With LC-ωPBE-D3(BJ)/SMD//B3LYP-D4, we obtain for Si-C bond breaking by HF₂⁻ in the water-solvated SiF₃-CH₃ cluster model of a low-permittivity organosilicate (3 further explicit waters, etchant at 1 mol/L, associative path) (remark: this method missed its lab check) a maximum Gibbs energy rise from the reactants or any minimum to a later transition state at 25 °C of 117.5 kJ/mol and a common logarithm of the transition-state theory (TST) rate per bond per second in 1 molar etchant at 25 °C of -7.8.
Calculations on a perfect crystal of fcc Cu (pulled normal to (310) at 0 K with the lateral lattice held and no shear, in its smallest cell, which allows no slip, tension positive) with PBEsol yield a normal stress under 33.75% tensile strain of 24.9 GPa, a normal stress under 34.5% tensile strain of 24.9 GPa, a normal stress under 36% tensile strain of 24.9 GPa, a normal stress under 39% tensile strain of 24.8 GPa and a normal stress under 42% tensile strain of 24.5 GPa.
Calculations on the appearance of Cl⁺ from gaseous GeHCl₂ under electron impact (co-products: GeHCl + 2 e⁻) with B2GP-PLYP-D3(BJ)//ωB97X-D3(BJ) (remark: not checked against measurements) yield a 0 K thermochemical threshold energy of 15.46 eV.
With ωB97M-V//ωB97X-D3(BJ), we obtain for the gas-phase dissociation InMe2(SiH3)⁺ → InMe(SiH3)⁺ + CH3 (remark: not checked against measurements) a ΔE_diss(0 K) of 0.60 eV.
Calculations on a Ga atom (with a share of the trapped electrons; neighbours O at 1.92, 2.07 and 2.16 Å; H at 1.70 Å; nearest metal Ga at 2.54 Å; 1.17 Å from the defect) at an O vacancy holding one H (charge -1; as H on metal; the missing O was bonded to 2 Ga and 1 Zn; nearest metals Ga at 1.2 Å, Ga at 1.8 Å, Zn at 2.5 Å, Ga at 3.3 Å and Ga at 3.3 Å) in gallium zinc oxide (amorphous, 5 Ga per 1 Zn) with HSE06 ΔSCF on r²SCAN geometries (remark: not checked against measurements; a learned potential made the glass; metals trap two of the electrons, and in HSE06 such forms are almost never as stable as charge +1; without the cell's charged background, about 0.2 eV higher per unit of positive charge) yield a Ga 2p XPS binding energy shift vs. the mean over Ga atoms in the defect-free film of -0.59 eV.
With B2GP-PLYP-D3(BJ)//ωB97X-D3(BJ), we obtain for the gas-phase dissociative electron attachment e⁻ + Si(NMe2)(OMe)3 → Si(NMe2)(OMe)2⁻ + OCH3 (remark: not checked against measurements) a 0 K thermochemical threshold energy of 4.08 eV.
Calculations on an O atom (bonded to 2 In and 1 Ga; 3.06 Å from the defect) at an O vacancy holding one H (charge -1; as H on metal; the missing O was bonded to 1 In and 2 Ga; nearest metals In at 1.6 Å, Ga at 1.7 Å, Ga at 2.0 Å, Zn at 3.4 Å and In at 3.8 Å) in amorphous phase of In-Ga-Zn-O with 1:2:1 cation stoichiometry with LAK on r²SCAN geometries (remark: such values missed their lab check; a learned potential made the glass; metals trap two of the electrons, and in HSE06 such forms are almost never as stable as charge +1) yield a ¹⁷O C_Q of 3.53 MHz.
Calculations on a surface Hf atom (bonded to 6 O, and to Cl of the adsorbate; 3.2 Å below the adsorbate-free surface's top heavy atom) beside intact adsorbed TiCl4 on non-crystalline HfO₂ carrying 6.7 OH per nm² of surface (coverage 0.84 per nm²) with HSE06 ΔSCF on r²SCAN+rVV10 geometries (remark: its lab check passed, but had no case like this; one small patch, and a learned potential made the glass; a bond of the surface opens; less sure for a transition metal in a compound) yield a XPS chemical shift of Hf 4f7/2 from the substrate component of 0.80 eV.
With LAK on r²SCAN geometries, we obtain for a Ga atom (neighbours O at 1.83, 1.91, 1.99, 2.02 and 2.11 Å; nearest metal Ga at 2.98 Å; 2.09 Å from the defect) at an O vacancy (charge +1; the missing O was bonded to 1 In and 3 Ga; nearest metals In at 2.0 Å, Ga at 2.1 Å, Ga at 2.2 Å, Ga at 2.4 Å and Ga at 3.1 Å) in indium gallium oxide (amorphous, 1 In per 2 Ga) (remark: a learned potential made the glass; this form is never the stable one in HSE06) a local s spin magnetization inside the PAW sphere of 0.009 electrons, a l = 1 projected spin population in the atom's PAW augmentation sphere of 0.007 electrons and a n_d↑ − n_d↓ in the atom's PAW sphere of 0.002 electrons.
With r²SCAN+rVV10, we obtain for the reaction AsH3(g) → AsH2* + H* (dissociative adsorption) at two neighbouring top atoms (bare Si and bare Si) on otherwise hydrogen-covered silicon (111) surface (1.15 nm² cell) a ΔZPE‡ (transition state minus adsorbed state) of -0.03 eV, a ZPE(TS) − ZPE(separated reactants) of 0.03 eV, a ΔZPE_ads before reaction of 0.06 eV and a ΔE_ZPE of the product state, referenced to the separated reactants of 0.06 eV.
With RPBE on r²SCAN+rVV10 geometries, we obtain for one Ir atom on free-standing monolayer h-BN with a single N vacancy (remark: the same calculation in r2SCAN+rVV10 missed its lab check) a depth of the deepest binding site below the free-atom energy (positive if bound) of 7.93 eV, a ΔE_TS for atom permeation, referenced to the gas-phase atom of -3.69 eV, a ΔE at the most stable site, relative to an adatom on the defect-free sheet of -7.70 eV and a ΔE_TS for passing through the sheet (ref. adatom on pristine sheet) of -3.46 eV.
Calculations on gaseous MoOCl(NEt2) (name: chloro(diethylamido)oxomolybdenum) with B2GP-PLYP-D3(BJ)//ωB97X-D3(BJ) (remark: not checked against measurements; a ground state's spin is unsure) yield a vertical ionization energy of 8.03 eV, a vertical electron affinity of 0.95 eV and an adiabatic electron affinity of 1.27 eV.
Calculations on a ZrO₂(001) thin-film capacitor (monoclinic P21/c phase, W(110) electrodes, short-circuited) (8 cation planes thick, clamped to the polar phase's lattice, twofold axis a along the polar phase's long axis, bcc W strained to fit the film, abrupt single-domain model, at the wider of its two interfaces) with r²SCAN+rVV10 (remark: not checked against measurements; the film reconstructed here) yield a film–electrode spacing, measured from the outermost cations to the first electrode plane of 2.62 angstrom, a rumpling of the electrode's first atomic plane of 0.47 angstrom, an electrode Bader charge (half nearest the interface) of 1.91 e/nm², a mean QTAIM charge of the outermost O atoms in the film of -1.26 e and a height of the film's outermost O atom relative to its last cation plane of 1.27 angstrom.
Calculations on a substitutional N impurity at the O site (N_{O}) in B-tantalum(V) oxide (on the 8f site with 2 Ta neighbours at a mean 1.92 Å, in the growth that favours it most, with chemical potentials relative to the elements of -1.03 eV for N and -3.55 eV for O) with r²SCAN with HSE06 band edges (remark: not checked against measurements) yield a defect formation energy of the +4 charge state for E_F at the valence band edge of -4.62 eV, a defect formation energy of the +2 charge state for E_F at the valence band edge of -1.35 eV, a defect formation energy of the 0 charge state for E_F at the valence band edge of 2.79 eV and a defect formation energy of the -1 charge state for E_F at the valence band edge of 4.74 eV.
Calculations on interstitial C in α-As2Te3 (C2/m) with HSE06 (remark: a charge may not be stable; a lower state may be missing; spin-orbit coupling matters here, and is left out; this method missed its lab check) yield a transition level (+2/+4) above E_v of 0.19 eV, a transition level (+2/+4) below E_c of 0.57 eV, a double donor level (+1/+2) above E_v of 0.24 eV and a double donor level (+1/+2) below E_c of 0.52 eV.
Calculations on the step in which adsorbed C₂H₂ and adsorbed O react to give adsorbed CHC and adsorbed OH on Ru(101̄5) with harmonic transition-state theory on r²SCAN+rVV10//rev-vdW-DF2 (remark: the same calculation in rev-vdW-DF2 missed its lab check on barriers) yield a log10 of the forward rate coefficient in s⁻¹ per surface site at 200 °C, for unit coverages of the reactants of -3.5, a log10 of the forward rate coefficient in s⁻¹ per surface site at 300 °C, for unit coverages of the reactants of -0.6, a log10 of the forward rate coefficient in s⁻¹ per surface site at 400 °C, for unit coverages of the reactants of 1.4 and a log10 of the reverse rate coefficient in s⁻¹ per surface site at 300 °C, for unit coverages of the reacting species of -2.0.
With r²SCAN, we obtain for w-AlN:B with B at 4.17% of cation sites ((0001) film at +1% biaxial strain, one quasi-random Al46B2N48 cell) (remark: the same calculation in r2SCAN+rVV10 missed its lab check) a thickness-extensional coupling factor squared, k_t² of 8.0 %.
Calculations on the reaction O-H* + HfCl4 → O-HfCl3* + HCl at a full inhibitor layer of aniline (bound by aniline + OH* → C6H6N* + H2O; 4.3 per nm²), less one molecule per cell, on non-crystalline InGaZnO₄ with 6.9 surface OH groups per square nanometer (1.16 nm² cell, gas at 10 Pa) with transition-state theory on optB88-vdW//r²SCAN+rVV10 (remark: not checked against measurements; from a constrained structure, not a true saddle; one patch of a glass that a learned potential made; the slab has a lower form; with estimated vibrations) yield an activation energy of the reaction from the adsorbed state, from the local Arrhenius slope at 250 °C of 0.92 eV, a decadic logarithm of the rate coefficient in s⁻¹ for reaction out of the adsorbed state at 250 °C of 4.3 and a log10 of the reaction probability per impingement at T = 250 °C of -2.1.
With one-shot HSE06 on r²SCAN+rVV10 orbitals and geometries, we obtain for a free-standing (100) film of 6 cation layers cut from θ (C2/m) Al2O3 (indexed on a 11.8 × 2.9 × 5.6 Å cell, 2×1 cell, with 2 HF taken up on each face per 33 Å² cell) (remark: this method missed its lab check; sensitive to the arrangement of H; the k-mesh can miss a band edge) an E_vac − E_VBM(bulk) averaged over both surfaces of 7.94 eV.
With RPBE ΔSCF on r²SCAN+rVV10 geometries, we obtain for an F atom (bonded to Ti; one of 4 alike) of gaseous titanium tetrafluoride (TiF4) (isolated molecule) a F 1s core ionization energy (vacuum-level reference, calibrated using one measured peak) of 692.62 eV and a F 1s core-level shift (CLS) from the line of F bound to H in gas-phase HF of -1.69 eV.
Calculations on an F atom (bonded to C, and to Ti of the surface; F-C 1.57 Å, F-surface Ti 2.10 Å; one of 2 alike) of intact adsorbed hexafluorobutadiene on clean (001) face of TiSi₂ in the C54 structure (coverage 0.64 per nm²) with r²SCAN on r²SCAN+rVV10 geometries (remark: the thin slab distorts; the surface is metastable, as it has a lower form; at best metastable, as a reacted form is lower) yield an atoms-in-molecules (AIM) charge on F in the ground state of -0.63 e, a QTAIM charge of F in the presence of the core hole, including the hole's charge of -0.02 e, an increase in the adsorbate's Bader electron population with the core hole (an overestimate of the charge transfer) of 0.83 and a range of initial-state F 1s core-level shifts among like atoms (max − min) of 0.38 eV.
Calculations on the reaction Ti(CH3CH(CH3)OH)(CH3CH(CH3)O)(NH2)* → Ti(CH3CH(CH3)O)(NH2)* + CH3CH(CH3)OH* on N/Ti-terminated TiN(100) with RPBE//rev-vdW-DF2 (remark: this method puts whole depositions too far uphill) yield a reaction energy at infinite separation of the adsorbed species of 0.07 eV.
Calculations on Ni(iPr-dad)2 adsorbed on Ni-terminated δ-Ni2Si(100) (axes b < a < c) (iPr-dad: 1,4-diisopropyl-1,4-diazabutadiene) with rev-vdW-DF2 (remark: this method missed its lab check) yield an adsorption energy E_ads (negative = bound) of -2.17 eV and an energy of formation from Ni(s), CH₄(g), NH₃(g) and H₂(g) of 13.58 eV.
With rev-vdW-DF2, we obtain for the transition state for diffusion of H into the stepped Mo(321) surface (the most weakly bound atom of an adsorbed layer of 14.4 H atoms/nm² (8 per cell), with the others left on the surface, between its most stable site up to 2.15 Å deep and that 2.15 to 4.3 Å deep) a height of the hydrogen atom over the uppermost atoms of the pristine surface of -3.28 angstrom, a nearest H–Mo separation of 1.77 angstrom, a nearest-neighbor H–H distance between this atom and the rest of the layer of 3.72 angstrom and a q_Bader(H) of -0.47 e.